zero-bias MIM junction of FE ZrO₂(001) (Pca2_1) with W(110) on both sides, 8 cation planes thick, bcc W strained to fit the film, abrupt single-domain model, polarization counted from cubic fluorite, with 1/2 H added for each outermost cation at its top interface by RPBE on r²SCAN+rVV10 geometries (remark: not checked against measurements) -> difference in electron barrier height averaged over both contacts (upward minus downward polarisation) -0.08 eV, net energy change on reversing the polarization from down to up -0.10 J m-2
Ge vacancy near the GeO₂/Ge(001) interface, 8.4 Å into the Ge from interface 2, at a site bonded to 4 Ge, Fermi level at the VBM of Ge, against Ge by DFT-HSE06 (remark: one site in one model; not converged with the cell's size; not checked against measurements) -> defect formation energy in charge state +1 3.48 eV, defect formation energy in charge state -1 3.17 eV, defect formation energy in charge state -2 3.35 eV, defect formation energy in charge state -3 3.98 eV
ordered Hf₀.₅Zr₀.₅O₂ (space group Pc), zirconium–oxygen divacancy (V_Zr–V_O), on the O site with 1 Hf + 2 Zr neighbours at a mean 2.11 Å, net spin 0 μB at charge -2 and 1 μB at charge -3 by DFT-r2SCAN (remark: the host also self-traps holes; such energies were too low in their lab check) -> vertical emission energy for radiative hole capture at charge state -3 3.07 eV
GaN(10-10), with one NH2 on each top Ga and one H on each top N, O atom (in O2; bonded to O) of reacted O3 (split into H2NO (with NH2 from the slab, with no bond to the surface) and O2 (on Ga)), coverage 1.01 per nm² by r²SCAN ΔSCF on r²SCAN+rVV10 geometries (remark: not checked against measurements; other products may be lower; less sure, as electrons probably drifted into a level that the hole pulls down) -> O 1s CLS vs. O bonded to 2 O in gas-phase O₃ -10.96 eV, O 1s final-state (relaxation) shift relative to O bonded to 2 O in gas-phase O₃ -3.75 eV
amorphous oxide with a metal composition of In:Ga:Zn = 2:1:3, In atom (bonded to 6 O; 3.63 Å from the defect) at two interstitial H from a split H2 (charge 0; as one H on metal and a hydroxyl; the metals nearest to either H are Zn at 1.7 Å, Zn at 1.8 Å, Zn at 2.2 Å, In at 2.6 Å and In at 2.8 Å) by HSE06 on r²SCAN geometries (remark: such values missed their lab check, which had only other elements; a learned potential made the glass) -> C_Q (e²qQ/h) of ¹¹⁵In 99 MHz
splitting of YF₂(H₂O)-OY(OH)₂(H₂O) (Y₂O₃ model cluster) at the Y–O bond by H₂O₂ (its O–O bond remaining unbroken) under aqueous conditions, 3 further explicit waters, etchant at 1 mol/L, a path on which the metal first binds the new group by LC-ωPBE-D3(BJ)/SMD//B3LYP-D4 (remark: this method missed its lab check; the change with temperature is unreliable; the metal has fewer neighbors than in many solids, so may react far more easily than its film; the metal may hold too few waters; ωB97M-V's barriers on metals are below measured ones; forms with a further bridge, which can be much lower, were left out) -> log10(k_Eyring/s⁻¹) per bond at 80 °C with 1 mol/L etchant 6.5
hydroxylated monoclinic ZrO₂(001), with 7.5 bridging OH per nm², after replacing 5.6 OH per nm² by Br, 1.07 nm² cell by r²SCAN+rVV10 (remark: from a provisional projection) -> mean ICOHP in the starting surface of the zirconium–oxygen back bonds that remain intact, surface Zr subsequently bonded to 1 added Br -4.14 eV, post-modification mean ICOHP of surviving back bonds to O at surface Zr bonded to 1 added Br -4.51 eV
clean Pt(111), ordered monolayer of the phosphonic acid C8H19O3P (R-PO(OH)2 → RPO3H* + ½ H2, R = octyl), 5 molecules per nm², 1 per cell by rev-vdW-DF2 (remark: not checked against measurements; includes a rearrangement of the surface) -> monolayer formation energy per molecule from the uncoated substrate and the vapor (negative values favorable) -1.39 eV, energy change per unit area on reaction of the gas with the uncoated surface (negative if energy is released) -6.9 eV/nm²
Si–O bond cleavage in Si(OH)₂F-OSi(OH)₃ (a cluster model of SiO₂) by HF in aqueous solution, no further explicit waters, etchant at 1 mol/L, associative path by PBE0-D3(BJ)/SMD//B3LYP-D4 (remark: this method missed its lab check) -> Gibbs free energy of the reactant complex relative to the separated reactants at 25 °C -0.6 kJ mol⁻¹, free energy of TS1 (Si–F formation with H transfer) relative to the isolated reactants at 25 °C 91.7 kJ mol⁻¹, ΔG(separated reactants → intermediate adduct) at 25 °C 3.0 kJ mol⁻¹, Gibbs energy of the Si–O cleavage/H-transfer transition state TS2 at 25 °C relative to the reactants at infinite separation 91.3 kJ mol⁻¹, ΔG of the product complex vs. separated reactants (25 °C) -10.5 kJ mol⁻¹
4H-silicon carbide, Sc-on-Si substitution next to a B-on-Si substitution (Sc_Si–B_Si), 4H polytype, charge -1, spin 1/2, on the hexagonal site of Si and the quasi-cubic site of Si, about Cs symmetry, nucleus: Si with 4 C at 1.87 to 1.89 Å, 4.53 Å from the atom with the most spin, mean of 2 alike by PBEsol on HSE06 geometries (remark: the isotropic part lacks core polarization) -> ²⁹Si Fermi contact term -8.08 MHz, ²⁹Si anisotropic hyperfine parameter b (with A∥ = a + 2b) -2.04 MHz
NiCl₂(10-14) carrying one additional NiCl₂ formula unit, reaction NiH* + Cl* + H2(g) → NiH2* + HCl(g) at the added Ni atom (originally bonded to 4 Cl), 1.44 nm² cell by r²SCAN+rVV10 (remark: not checked against measurements; a state may be metastable; another spin state is close in energy) -> reaction energy of the ligand uptake step 0.86 eV
P21/c monoclinic phase of Hf₀.₅Zr₀.₅O₂ with Tm dopants at 12.5% of cation sites and charge-neutralizing O vacancies at 3.12% of sites, stress-free, one quasi-random Hf14Zr14Tm4O62 cell by DFT-HSE06 (remark: not checked against measurements) -> tr(ε_∞)/3 4.26
dissociation of adsorbed CH₃CH₂CHC into adsorbed CH₃CHCHC and H on Mo/Si-terminated tetragonal MoSi₂(110) by harmonic transition-state theory on r²SCAN+rVV10//rev-vdW-DF2 (remark: the same calculation in rev-vdW-DF2 missed its lab check on barriers) -> log10(k_1/s⁻¹), forward step, T = 200 °C 7.7, log10(k_1/s⁻¹), forward step, T = 300 °C 8.5, log10(k_1/s⁻¹), forward step, T = 400 °C 9.1, log10 of the reverse rate constant in s⁻¹ at 300 °C, per site at unit coverages 7.8
CH₃CH₂I* → CH₂CH₂I* + H* on Ru(0001) precovered with 1.3 dmbd nm⁻², 1.59 nm² cell, dmbd: 2,3-dimethylbutadiene by optB88-vdW//rev-vdW-DF2 (remark: the same calculation in rev-vdW-DF2 missed its lab check on clean surfaces' barriers; any barrier to entering the layer is left out; a reactant or product has no intact minimum; further bonds break past the saddle) -> transition-state energy relative to the gas-phase reactant -1.15 eV
gas-phase dissociative electron attachment e⁻ + SnCl3(NMe2) → SnCl3 + NMe2⁻ by CCSD(T)//ωB97X-D3(BJ) (remark: not checked against measurements) -> thermochemical threshold at 0 K 2.13 eV
N₂H₄ on C₆H₆-precovered Mo(110) (1.1 C₆H₆/nm²), 1.75 nm² cell by rev-vdW-DF2 -> net charge of the adsorbed species by Bader analysis 0.00 e, adsorption-induced work function change -0.53 eV, wavenumber of the stiffest harmonic adsorbate mode 3326 1/cm
the aqueous cleavage of the Sn-O bond of Sn(CH3)(OH)2-OSn(OH)2CH3 (a cluster model of a tin-oxo resist) by HF2⁻ with NH4⁺, 3 further explicit waters, etchant at 1 mol/L, its parts already together, a path on which the metal first binds the new group by PBE0-D3(BJ)/SMD//B3LYP-D4 (remark: this method missed its lab check; includes the metal's uptake of water; the metal may hold too few waters; forms with a further bridge, which can be much lower, were left out) -> ΔG(separated reactants → Int3, 25 °C) with the bond unbroken and a new metal-bound group other than H₂O -51.0 kJ mol⁻¹, Gibbs free energy change at 25 °C on going from the separated reactants to transition state 4 (breaking of the Sn-O bond) -26.1 kJ mol⁻¹, ΔG of the product complex vs. separated reactants (25 °C) -43.6 kJ mol⁻¹
InAlP₂ (P-4m2) with 6.25% O substitution for P (1.4×10²¹ cm⁻³), ordered alloy, periodic array of neutral dopants, at the undoped r2SCAN lattice, no spin-orbit coupling by LAK on r²SCAN geometries (remark: not checked against measurements) -> conduction valley energy at k = 0.21·Z (from Γ) relative to the CBM in the undoped host 0.137 eV, doping-induced change in the energy of the conduction valley at 0.21 of the way along Γ→Z relative to the CBM -0.045 eV, energy of the conduction valley at R relative to the band edge in the undoped host 0.324 eV
Ca/Ti co-doped zinc-blende Al₀.₇₅Sc₀.₂₅N (8.33% Ca and 8.33% Ti, as fractions of cation sites), stress-free, one quasi-random Al28Sc12Ti4Ca4N48 cell by DFT-r2SCAN (remark: the same calculation in HSE06 missed its lab check) -> calculated band gap (counting any defect levels) 2.18 eV
uncharged 180° domain wall in an SnS-type monolayer of GeSe, at +2% strain along the armchair axis with the other axis held, started between two rows, two walls per 10 cells by DFT (LDA) (remark: not checked against measurements; the wall may be at a saddle, and functionals differ widely) -> DW energy E_DW (negative if the striped state is preferred) 45.69 meV/Å, DW width, steepest-gradient estimate between rows 8.8 Å, max. polar off-centering between DWs divided by the monodomain value 0.93
Ta_Hf–V_S complex in free-standing monolayer 1T-HfS₂ by dielectric-dependent range-separated hybrid r²SCAN (remark: such values missed their lab check) -> E(+1/+2) - E_VBM 1.66 eV, E_CBM - E(+1/+2) 1.40 eV, absolute (+2/+1) transition level (vacuum level = 0) -5.84 eV, E(0/+1) - E_VBM 2.14 eV, E_CBM - E(0/+1) 0.91 eV, absolute (+1/0) transition level (vacuum level = 0) -5.35 eV
YAG (YAG) (space group Ia-3d), As-on-Y substitution (As_Y) by r²SCAN with HSE06 band edges -> lowest stable net charge -2 e
GeS₂ (amorphous), one Kr atom, at one cell's lowest site, centred 3.81 Å from the nearest atom of the undisturbed glass, closest contact Kr to S 3.82 Å by r²SCAN+rVV10 (remark: not checked against measurements; a learned potential made the glass) -> binding energy of the dissolved species in the host (free gas as zero, negative if bound) -0.31 eV, ΔZPE of dissolution 0.01 eV
gas-phase MeCp protonolysis Rh(MeCp)(1,3-cyclohexadiene) + N₂H₄ → Rh(NH₂NH)(1,3-cyclohexadiene) + MeCpH, MeCpH: 1-methylcyclopentadiene, chd: 1,3-cyclohexadiene by ωB97M-V//ωB97X-D3(BJ) -> Eckart κ(T) for the highest transition state at T = 100 °C 1.1, Eckart κ(T) for the highest transition state at T = 200 °C 1.1, Eckart κ(T) for the highest transition state at T = 300 °C 1, Eckart κ(T) for the highest transition state at T = 400 °C 1
clean Cu(111), C atom (in CH2; bonded to 2 H, and to 3 Cu of the surface) of the adsorbed product of the step Me* → CH2* + H* (earlier: Me is adsorbed alone), coverage 1.14 per nm² by r²SCAN+rVV10 (remark: the product may have lower forms) -> C–H bond length 1.10 Å, shortest adsorbate–surface C–Cu distance 1.97 Å, maximum bond length r_max(C–Cu_surf) 2.03 Å, z coordinate relative to the highest non-hydrogen atom of the slab without adsorbate 1.4 Å
clean C54-TiSi₂(001), surface Ti atom (bonded to H and 8 Si; level with the adsorbate-free surface's top heavy atom) beside intact adsorbed SiH3Cl, coverage 0.64 per nm² by r²SCAN ΔSCF on r²SCAN+rVV10 geometries (remark: its lab check passed, but had no case like this; the thin slab distorts; the surface is metastable, as it has a lower form; at best metastable, as a reacted form is lower) -> Ti 2p3/2 chemical shift referenced to the substrate's own Ti 2p3/2 line 0.59 eV, Ti 2p3/2 BE shift from the substrate line (initial-state part only) 0.91 eV, final-state contribution to the Ti 2p3/2 core-level shift relative to the substrate peak -0.32 eV
Ti(OiPr)4 adsorbed on bare rutile TiO2(110), coverage 0.65 per nm², intact by RPBE-D3//r²SCAN+rVV10 (remark: not checked against measurements; depends on the slab's thickness; at best metastable, as a reacted form is lower in r2SCAN+rVV10) -> adsorption energy, negative when adsorption is favourable -2.17 eV
Be-Hf co-doped wurtzite GaN with 25% Be and 25% Hf on the cation sites, stress-free, one quasi-random Ga24Be12Hf12N48 cell, lowest unconstrained path found for polarization reversal in 48 formula units by r²SCAN+rVV10 (remark: not checked against measurements) -> energy barrier for polarization reversal 64.4 meV per formula unit
amorphous SiO₂ with an areal OH density of 4.1 groups/nm², reaction O-H* + O-NbF4* → (O)2NbF3* + HF (later ligand exchange; following O-H* + NbF5 → O-NbF4* + HF; the grafted Nb is bonded to one O and one OH of the surface), 1.45 nm² cell by ωB97M-V//r²SCAN+rVV10 (remark: r2SCAN+rVV10 missed its lab check on barriers; a lower path may exist; one patch of a glass that a learned potential made; the saddle may be that of another motion) -> activation energy barrier (E_a) 1.13 eV, activation energy of the reverse reaction starting from the adsorbed products 0.02 eV, ΔE‡_overall, largest rise from any state to a subsequent one, desorption step included 1.39 eV
gaseous BH2(OH2), name: aquadihydridoboron by binary-encounter-Bethe (BEB) theory on G0W0 levels//ωB97X-D3(BJ) (remark: not checked against measurements) -> electron energy at which the ionization cross section peaks 67 eV
the aqueous oxidation of the Ge-Ge bond of GeH3-GeH3 (a cluster model of germanium) by H2O2 with HF, 3 further explicit waters, etchant at 1 mol/L, its parts already together, one-step oxidation by PBE0-D3(BJ)/SMD//B3LYP-D4 (remark: this method missed its lab check; B3LYP-D4 and ωB97M-V disagree, so the saddle may be misplaced; ωB97M-V's barriers for Ge and SiGe are far above those from measured etch rates) -> free energy of activation ΔG_act (25 °C, max. rise from reactants or any prior minimum) 145.9 kJ mol⁻¹, decadic logarithm of the Eyring–Polanyi rate per bond in s⁻¹ at 25 °C with the pre-formed etchant complex at 1 mol dm⁻³ -12.8
Ti₃AlC(001)/a-HfO₂/Ti₃AlC(001) stack, Al atom (bonded to 1 O at 1.84 Å and 8 Ti at 2.67 to 3.21 Å; bonded to the added O; 4.1 Å into the electrode from the electrode's outer plane) at interstitial O (4.0 Å into the electrode from the electrode's outer plane) in a stack by r²SCAN ΔSCF (remark: atoms' shifts narrowly missed their lab check; one small model of the interface; the stack's own moments are left out; the frozen core made Al's shifts 12% off in test molecules) -> Al 2p core-level shift relative to the same atom in the defect-free structure 0.55 eV